Calculations on CuAu₂In₂ in P3̄m1, no. 164 with HSE06 hybrid DFT yield a near-Fermi-level density of states (DOS, window half-width ≈ 0.2 eV) of 0.205 states/eV per atom. With r2SCAN-L, we obtain for NbRh2Zn in I4/mmm a near-Fermi-level density of states (DOS, window half-width ≈ 0.2 eV) of 0.393 states/eV per atom and a ⟨vF⟩ of 5.453 10⁵ m/s. With AM05, we obtain for NbRu4Al3 in P4/mmm a near-Fermi-level density of states (DOS, window half-width ≈ 0.2 eV) of 0.551 states/eV per atom. Calculations on NbNi2Al3 in P4/mmm with GGA-PBEsol yield a near-Fermi-level density of states (DOS, window half-width ≈ 0.2 eV) of 0.404 states/eV per atom, a polycrystalline shear modulus in the Voigt-Reuss-Hill approximation of 81.06 GPa, a VRH Young's modulus of 209.2 GPa, an elastic tensor component C11 of 259.4 GPa, an elastic tensor component C12 of 107.5 GPa and an elastic tensor component C13 of 138.6 GPa. With GGA-PBEsol, we obtain for Fe2Co5 in Immm a near-Fermi-level density of states (DOS, window half-width ≈ 0.2 eV) of 1.005 states/eV per atom, an electron spin polarization in an energy window around EF of -52.52 % and a largest local magnetic moment (spin contribution) of 2.474 μ_B. With r2SCAN+SOC, we obtain for Y3Ru2Zn4 in C2/m a near-Fermi-level density of states (DOS, window half-width ≈ 0.2 eV) of 0.575 states/eV per atom. Calculations on ScCo2Ga in Cmcm (on the lattice of ScPt2Ga) with GGA-PBEsol yield a near-Fermi-level density of states (DOS, window half-width ≈ 0.2 eV) of 1.090 states/eV per atom, an electron spin polarization in an energy window around EF of -48.76 % and a largest local magnetic moment (spin contribution) of 1.162 μ_B. Calculations on Co₃Ge₂S₂ in R3̄m, no. 166 (+4.5% shear strain between [0001] and [1-100]) with r2SCAN meta-GGA yield a near-Fermi-level density of states (DOS, window half-width ≈ 0.2 eV) of 0.311 states/eV per atom, an electron spin polarization in an energy window around EF of 87.96 % and a largest local magnetic moment (spin contribution) of 0.473 μ_B. Calculations on ScPd₆Bi in P4/mmm, no. 123 with DFT-LDA yield a near-Fermi-level density of states (DOS, window half-width ≈ 0.2 eV) of 0.313 states/eV per atom. Calculations on Gd₂Ag₂In in P4/mbm, no. 127 with HSEsol yield a near-Fermi-level density of states (DOS, window half-width ≈ 0.2 eV) of 0.410 states/eV per atom, an electron spin polarization in an energy window around EF of 0.09 % and a largest local magnetic moment (spin contribution) of 7.238 μ_B. Calculations on Ga₃AlN₃Sb in Pm, no. 6 with r2SCAN meta-GGA yield a near-Fermi-level density of states (DOS, window half-width ≈ 0.2 eV) of 0.164 states/eV per atom. With HSE06 hybrid DFT, we obtain for NiAgCu₆ in Pmm2, no. 25 (+2% biaxial strain in the (010) plane, other dimensions held) a near-Fermi-level density of states (DOS, window half-width ≈ 0.2 eV) of 0.286 states/eV per atom, an elastic strain energy of 9.129 meV atom⁻¹ and a direction-averaged in-plane stress σip (positive for tension) of 5.370 GPa.